Computed values

ScSbTe3, sheet by PBE -> avg. NN distance rNN 2.941 Å, geometric thickness (center to center of the outermost atoms) 7.257 Å, a-axis length 4.213 Å, cell parameter along the b axis 7.364 Å, avg. NN distance at the Sc site (6 neighbors) 2.979 Å
CN3Zr6 (R3), ε = +2.25% along [0001], all other strain components zero by r2SCAN -> avg. NN distance rNN 2.295 Å, minimum first-shell distance around C 2.307 Å, longest C bond length in the first coordination shell 2.339 Å